First-principles data

InGaZnO4 in the amorphous state, Zn atom (with a share of the trapped electrons; neighbours O at 1.92 and 1.95 Å; nearest metal Ga at 2.40 Å; 4.44 Å from the defect) at an O vacancy holding one H (charge -1; as H on metal; the missing O was bonded to 2 Ga and 2 Zn; nearest metals Zn at 2.0 Å, Ga at 2.0 Å, Zn at 2.0 Å, Ga at 2.4 Å and Zn at 3.3 Å) by HSE06 ΔSCF on r2SCAN geometries (remark: not checked against measurements; a learned potential made the glass; metals trap two of the electrons, and in HSE06 such forms are almost never as stable as charge +1; without the cell's charged background, about 0.2 eV higher per unit of positive charge) => core-electron binding energy shift ΔCEBE of Zn 2p from the Zn mean in the defect-free film 0.21 eV
amorphous InGaZnO_x (In/Ga/Zn molar ratio 3/1/1), Zn atom (neighbours O at 1.96, 2.01 and 2.04 Å; H at 1.69 Å; nearest metal In at 3.10 Å; 1.69 Å from the defect) at an O vacancy holding two H (charge 0; as two H on metals; the missing O was bonded to 2 In and 2 Zn; nearest metals Zn at 1.9 Å, In at 2.2 Å, Zn at 2.5 Å, In at 2.5 Å and Zn at 3.0 Å) by HSE06 ΔSCF on r2SCAN geometries (remark: not checked against measurements; a learned potential made the glass) => core-electron binding energy shift ΔCEBE of Zn 2p from the Zn mean in the defect-free film -0.02 eV
amorphous In-Ga-Zn oxide (In:Ga:Zn = 4:2:3), Zn atom (neighbours O at 1.94, 1.94 and 2.01 Å; H at 1.70 Å; nearest metal In at 2.97 Å; 1.7 Å from the defect) at interstitial H (charge -1; as H on metal; nearest metals Zn at 1.7 Å, Zn at 1.8 Å, In at 2.4 Å, In at 3.2 Å and Ga at 3.2 Å) by LAK ΔSCF on r2SCAN geometries (remark: not checked against measurements; a learned potential made the glass; usually not the lowest form at this charge; includes a lasting rearrangement of the glass; without the cell's charged background, about 0.2 eV higher per unit of positive charge) => core-electron binding energy shift ΔCEBE of Zn 2p from the Zn mean in the defect-free film 0.15 eV
non-crystalline In-Zn oxide of metal composition In:Zn = 1:1, Zn atom (neighbours O at 1.94, 1.97 and 2.11 Å; H at 1.77 and 1.79 Å; nearest metal In at 2.87 Å; 1.77 Å from the defect) at an O vacancy holding two H (charge 0; as two H on metals; the missing O was bonded to 3 In and 1 Zn; nearest metals Zn at 1.9 Å, In at 2.1 Å, In at 2.2 Å, In at 2.7 Å and Zn at 3.2 Å) by r2SCAN ΔSCF (remark: not checked against measurements; a learned potential made the glass) => core-electron binding energy shift ΔCEBE of Zn 2p from the Zn mean in the defect-free film 0.01 eV
amorphous InGaZnO_x (In/Ga/Zn molar ratio 3/1/2), Zn atom (neighbours O at 1.89, 1.98 and 2.01 Å; H at 1.72 Å; nearest metal Ga at 3.12 Å; 1.72 Å from the defect) at an O vacancy holding two H (charge 0; as two H on metals; the missing O was bonded to 1 In, 1 Ga and 2 Zn; nearest metals Zn at 1.9 Å, Ga at 1.9 Å, Zn at 2.2 Å, In at 2.8 Å and Ga at 3.4 Å) by LAK ΔSCF on r2SCAN geometries (remark: not checked against measurements; a learned potential made the glass) => core-electron binding energy shift ΔCEBE of Zn 2p from the Zn mean in the defect-free film -0.10 eV
non-crystalline In-Zn oxide of metal composition In:Zn = 1:2, Zn atom (neighbours O at 1.96, 2.04, 2.08 and 2.09 Å; H at 1.73 Å; nearest metal Zn at 2.60 Å; 1.73 Å from the defect) at interstitial H (charge -1; as H on metal; nearest metals Zn at 1.7 Å, Zn at 1.7 Å, Zn at 1.8 Å, Zn at 2.8 Å and In at 3.2 Å) by HSE06 ΔSCF on r2SCAN geometries (remark: not checked against measurements; a learned potential made the glass; it may ionize in a larger cell; usually not the lowest form at this charge; without the cell's charged background, about 0.2 eV higher per unit of positive charge) => core-electron binding energy shift ΔCEBE of Zn 2p from the Zn mean in the defect-free film -0.44 eV
non-crystalline Ga-Zn oxide of metal composition Ga:Zn = 1:2, Zn atom (neighbours O at 1.87, 1.93, 2.04 and 2.14 Å; nearest metal Ga at 2.83 Å; 2.54 Å from the defect) at an O vacancy (charge +2; the missing O was bonded to 1 Ga and 2 Zn; nearest metals Zn at 2.1 Å, Ga at 2.5 Å, Zn at 2.5 Å, Ga at 2.6 Å and Ga at 3.7 Å) by r2SCAN ΔSCF (remark: not checked against measurements; a learned potential made the glass; without the cell's charged background, about 0.2 eV higher per unit of positive charge) => core-electron binding energy shift ΔCEBE of Zn 2p from the Zn mean in the defect-free film 0.54 eV
amorphous InGaZnO4 capped with amorphous SiO2 (model no. 2), Zn atom (bonded to 3 O at 1.86 to 1.91 Å; 0.9 Å into the amorphous InGaZnO4 from the interface) in a stack by r2SCAN ΔSCF on HSE06 geometries (remark: atoms' shifts narrowly missed their lab check; one small model of the interface) => Zn 2p binding energy shift relative to the average inside the amorphous InGaZnO4 1.26 eV
non-crystalline Ga-Zn oxide of metal composition Ga:Zn = 5:1, Zn atom (neighbours O at 2.01, 2.01 and 2.15 Å; H at 1.68 Å; nearest metal Ga at 3.06 Å; 1.68 Å from the defect) at interstitial H (charge -1; as H on metal; nearest metals Zn at 1.7 Å, Ga at 1.7 Å, Zn at 3.1 Å, Ga at 3.2 Å and Zn at 3.2 Å) by HSE06 ΔSCF on r2SCAN geometries (remark: not checked against measurements; a learned potential made the glass; usually not the lowest form at this charge; includes a lasting rearrangement of the glass; without the cell's charged background, about 0.2 eV higher per unit of positive charge) => core-electron binding energy shift ΔCEBE of Zn 2p from the Zn mean in the defect-free film 0.62 eV
amorphous InGaZnO_x (In/Ga/Zn molar ratio 10/1/1), Zn atom (neighbours O at 1.95, 2.01 and 2.03 Å; H at 1.61 Å; nearest metal Ga at 2.91 Å; 1.61 Å from the defect) at an O vacancy holding two H (charge 0; as two H on metals; the missing O was bonded to 2 In, 1 Ga and 1 Zn; nearest metals Ga at 2.2 Å, Zn at 2.2 Å, In at 2.2 Å, In at 2.3 Å and In at 3.6 Å) by HSE06 ΔSCF on r2SCAN geometries (remark: not checked against measurements; a learned potential made the glass) => core-electron binding energy shift ΔCEBE of Zn 2p from the Zn mean in the defect-free film 0.24 eV
amorphous InGaZnO_x (In/Ga/Zn molar ratio 1/3/6), Zn atom (neighbours O at 1.82, 1.91 and 1.94 Å; nearest metal Zn at 2.87 Å; 2.49 Å from the defect) at interstitial H (charge +1; as a hydroxyl; nearest metals Zn at 2.4 Å, Zn at 2.5 Å, Zn at 2.5 Å, Zn at 2.6 Å and Ga at 2.8 Å) by r2SCAN ΔSCF (remark: not checked against measurements; a learned potential made the glass; without the cell's charged background, about 0.2 eV higher per unit of positive charge) => core-electron binding energy shift ΔCEBE of Zn 2p from the Zn mean in the defect-free film 1.15 eV
bilayer of a-Al2O3 on top of a-In3GaZn2O8, Zn atom (bonded to 4 O at 1.92 to 2.09 Å; 2.3 Å from the defect's centre; 1.9 Å into the amorphous In3GaZn2O8 from the interface) at an O vacancy with added 2 H (charge +3; spin moment 1 μB; 1.9 Å into the amorphous In3GaZn2O8 from the interface) in a stack by HSE06 ΔSCF (remark: atoms' shifts narrowly missed their lab check; one small model of the interface; the mean of any spin-split line; includes a wider rearrangement of the stack; the passivant doesn't stay bonded at the defect) => Zn 2p XPS peak shift toward higher binding energy from the average position inside the amorphous In3GaZn2O8 before the defect is introduced 1.08 eV
amorphous InGaZnO_x (In/Ga/Zn molar ratio 1/1/4), Zn atom (with a share of the trapped electrons; neighbours O at 1.91, 1.99 and 2.10 Å; nearest metal Zn at 2.42 Å; 1.83 Å from the defect) at an O vacancy (charge 0; the missing O was bonded to 1 In and 3 Zn; nearest metals Zn at 1.5 Å, Zn at 1.7 Å, Zn at 1.8 Å, In at 2.3 Å and Zn at 3.3 Å) by r2SCAN ΔSCF (remark: not checked against measurements; a learned potential made the glass) => core-electron binding energy shift ΔCEBE of Zn 2p from the Zn mean in the defect-free film 0.20 eV
amorphous InGaZnO_x (In/Ga/Zn molar ratio 1/3/2), Zn atom (neighbours O at 1.94, 1.95 and 2.14 Å; H at 1.67 Å; nearest metal Ga at 3.02 Å; 1.67 Å from the defect) at an O vacancy holding one H (charge +1; as H on metal; the missing O was bonded to 1 In, 1 Ga and 2 Zn; nearest metals Ga at 1.8 Å, Zn at 1.9 Å, In at 2.4 Å, Zn at 2.6 Å and Ga at 3.6 Å) by LAK ΔSCF on r2SCAN geometries (remark: not checked against measurements; a learned potential made the glass; without the cell's charged background, about 0.2 eV higher per unit of positive charge) => core-electron binding energy shift ΔCEBE of Zn 2p from the Zn mean in the defect-free film 0.30 eV
amorphous InGaZnO_x (In/Ga/Zn molar ratio 2/1/1), Zn atom (with a share of the trapped electrons; neighbours O at 1.88 and 2.03 Å; H at 1.76 Å; nearest metal In at 2.68 Å; 1.47 Å from the defect) at an O vacancy holding one H (charge -1; as H on metal; the missing O was bonded to 2 In and 2 Zn; nearest metals Zn at 1.5 Å, In at 2.1 Å, In at 2.2 Å, Zn at 2.4 Å and In at 3.4 Å) by LAK ΔSCF on r2SCAN geometries (remark: not checked against measurements; a learned potential made the glass; it may ionize in a larger cell; metals trap two of the electrons, and in HSE06 such forms are almost never as stable as charge +1; without the cell's charged background, about 0.2 eV higher per unit of positive charge) => core-electron binding energy shift ΔCEBE of Zn 2p from the Zn mean in the defect-free film 0.19 eV
amorphous InGaZnO_x (In/Ga/Zn molar ratio 2/2/1), Zn atom (neighbours O at 1.99, 2.01, 2.07, 2.13 and 2.14 Å; nearest metal Ga at 2.88 Å), sample 5, generated by quenching, no defect introduced by r2SCAN ΔSCF (remark: not checked against measurements; a learned potential made the glass) => core-electron binding energy shift ΔCEBE of Zn 2p from the Zn mean in the defect-free film 0.27 eV
zincite (zinc monoxide), defect pair of a H interstitial and a H interstitial (H_i–H_i), charge 0, atom: Zn with 4 O at 1.94 to 2.02 Å, 2.0 Å from the defect by HSE06 ΔSCF on r2SCAN geometries (remark: such values missed their lab check, which had only other elements) => Zn 2p core-electron binding energy shift (ΔCEBE) relative to the pristine lattice 0.14 eV
non-crystalline Ga-Zn oxide of metal composition Ga:Zn = 1:5, Zn atom (neighbours O at 1.96 and 1.96 Å; H at 1.62 and 1.72 Å; nearest metal Zn at 2.75 Å; 1.62 Å from the defect) at an O vacancy holding two H (charge 0; as two H on metals; the missing O was bonded to 4 Zn; nearest metals Zn at 1.7 Å, Zn at 1.8 Å, Zn at 2.8 Å, Zn at 2.9 Å and Zn at 3.7 Å) by LAK ΔSCF on r2SCAN geometries (remark: not checked against measurements; a learned potential made the glass) => core-electron binding energy shift ΔCEBE of Zn 2p from the Zn mean in the defect-free film 0.56 eV
amorphous In-Ga-Zn oxide (In:Ga:Zn = 2:1:2), Zn atom (neighbours O at 1.97, 2.01 and 2.03 Å; H at 1.61 Å; nearest metal Ga at 3.05 Å; 1.61 Å from the defect) at an O vacancy holding two H (charge +2; as one H on metal and a hydroxyl; the missing O was bonded to 2 In, 1 Ga and 1 Zn; nearest metals Zn at 1.9 Å, In at 2.2 Å, Ga at 2.4 Å, In at 2.6 Å and Zn at 3.2 Å) by LAK ΔSCF on r2SCAN geometries (remark: not checked against measurements; a learned potential made the glass; without the cell's charged background, about 0.2 eV higher per unit of positive charge) => core-electron binding energy shift ΔCEBE of Zn 2p from the Zn mean in the defect-free film 0.46 eV
amorphous In-Ga-Zn oxide (In:Ga:Zn = 1:4:1), Zn atom (neighbours O at 1.94, 1.95, 2.26 and 2.36 Å; H at 1.58 Å; nearest metal Ga at 2.92 Å; 1.58 Å from the defect) at interstitial H (charge -1; as H on metal; nearest metals Zn at 1.6 Å, Ga at 1.8 Å, Ga at 2.7 Å, Ga at 3.4 Å and Ga at 3.4 Å) by LAK ΔSCF on r2SCAN geometries (remark: not checked against measurements; a learned potential made the glass; usually not the lowest form at this charge; without the cell's charged background, about 0.2 eV higher per unit of positive charge) => core-electron binding energy shift ΔCEBE of Zn 2p from the Zn mean in the defect-free film -0.12 eV
non-crystalline In-Zn oxide of metal composition In:Zn = 1:5, Zn atom (neighbours O at 1.98, 1.99 and 2.00 Å; H at 1.71 Å; nearest metal Zn at 3.00 Å; 1.71 Å from the defect) at an O vacancy holding one H (charge -1; as H on metal; the missing O was bonded to 4 Zn; nearest metals Zn at 1.8 Å, Zn at 1.9 Å, Zn at 2.4 Å, Zn at 2.6 Å and Zn at 3.2 Å) by HSE06 ΔSCF on r2SCAN geometries (remark: not checked against measurements; a learned potential made the glass; it may ionize in a larger cell; metals trap two of the electrons, and in HSE06 such forms are almost never as stable as charge +1; without the cell's charged background, about 0.2 eV higher per unit of positive charge) => core-electron binding energy shift ΔCEBE of Zn 2p from the Zn mean in the defect-free film 0.52 eV
amorphous InGaZnO_x (In/Ga/Zn molar ratio 1/1/2), Zn atom (neighbours O at 1.98, 1.98 and 2.02 Å; H at 1.61 Å; nearest metal Zn at 2.94 Å; 1.61 Å from the defect) at an O vacancy holding one H (charge -1; as H on metal; the missing O was bonded to 1 In, 1 Ga and 2 Zn; nearest metals Zn at 2.1 Å, In at 2.3 Å, Zn at 2.3 Å, Ga at 2.5 Å and Ga at 3.4 Å) by r2SCAN ΔSCF (remark: not checked against measurements; a learned potential made the glass; metals trap two of the electrons, and in HSE06 such forms are almost never as stable as charge +1; includes a lasting rearrangement of the glass; without the cell's charged background, about 0.2 eV higher per unit of positive charge) => core-electron binding energy shift ΔCEBE of Zn 2p from the Zn mean in the defect-free film 0.44 eV
non-crystalline In-Zn oxide of metal composition In:Zn = 1:3, Zn atom (with a share of the trapped electrons; neighbours O at 1.98, 2.04 and 2.07 Å; nearest metal Zn at 2.60 Å; 1.79 Å from the defect) at an O vacancy (charge 0; the missing O was bonded to 1 In and 3 Zn; nearest metals Zn at 1.8 Å, Zn at 1.8 Å, Zn at 1.8 Å, In at 2.2 Å and Zn at 3.1 Å) by HSE06 ΔSCF on r2SCAN geometries (remark: not checked against measurements; a learned potential made the glass; includes a lasting rearrangement of the glass) => core-electron binding energy shift ΔCEBE of Zn 2p from the Zn mean in the defect-free film 0.10 eV